Calculated properties

[PET-OMat-S (machine-learned potential)] Ca2AgGa (Amm2), (010)-oriented surface, 8.2 Å film: surface energy = 0.58 J/m2
[DFT (PBEsol)] TaW2Mo (Cmm2), (010)-oriented surface, 4.5 Å film: mean distance to the nearest neighbour = 2.581 Å, distance between the film's outermost nuclei = 2.353 Å, shortest distance between two atoms = 2.520 Å
[WC] AuScO2 (P63/mmc), (10-10)-oriented surface, 5.6 Å film: electron affinity = 3.00 eV
[DFT-LDA] hcp Tb (P63/mmc): density of states within about 0.2 eV of the Fermi level = 8.213 states/eV per atom, mean Fermi velocity = 0.640 10⁵ m/s, spin polarisation near the Fermi level = -80.82 %, largest spin moment on one atom = 5.842 μB [experiment: ordered moment 9.5 μB (hcp, for Tb, neutron diffraction)]
[DFT (PBEsol)] Ba4Nb2O9 (P63/m), neutral V(Ba) (site 1 of 3), 30-atom cell (remark: doubtful: the moment doesn't fit the electron count, so bands are partly filled on this k-mesh): net spin moment of the cell = 1.75 μB, largest spin moment on one atom = 0.425 μB
[PBE+D3(BJ)] TiSn2S6 (C2/m): formation energy = -0.79 eV/atom
[PBE+D3(BJ)] InGaSSe (R3m), two-dimensional structure, 1 layer: mean distance to the nearest neighbour = 2.512 Å, height between the outermost atoms = 5.054 Å, lattice constant a = 3.797 Å
[HSE03] Cs2SnI6 double perovskite, (111)-oriented surface, 6.7 Å film: ionization potential = 6.21 eV [experiment: Cs2SnI6 (Fm-3m): ionisation energy 5.92 eV (approximate value, X-ray photoelectron spectroscopy)]
[DFT-LDA] MnP-type CrP (Pnma): density of states within about 0.2 eV of the Fermi level = 0.819 states/eV per atom
[r2SCAN meta-GGA] Ba4Zr2HfTiO12 (I4mm): volume = 14.2 Å³/atom
[DFT (PBEsol)] Y2TaNbO8 (P2): bulk modulus = 160 GPa
[r2SCAN meta-GGA] TiVP4O14 (P1), neutral vanadium-on-P antisite (site 2 of 4), 40-atom cell: net spin moment of the cell = 2 μB, largest spin moment on one atom = 0.812 μB
[DFT (PBEsol)] GeHfSiO6 (P1): mean distance from Hf to its 4 nearest neighbours = 1.932 Å
[optB88-vdW] WMo2 (Fmmm), (001)-oriented surface, 6.7 Å film: density of states within about 0.2 eV of the Fermi level = 0.975 states/eV per atom
[RPBE] Au (I4/mmm), (100)-oriented surface, 15.2 Å film: density of states within about 0.2 eV of the Fermi level = 0.298 states/eV per atom
[r2SCAN+D3(BJ)] ordered Sn0.5Ge0.5Se2 (P-3m1), neutral V(Se) (next to 3 Sn), 24-atom cell: density of states within about 0.4 eV of the Fermi level = 0.156 states/eV per atom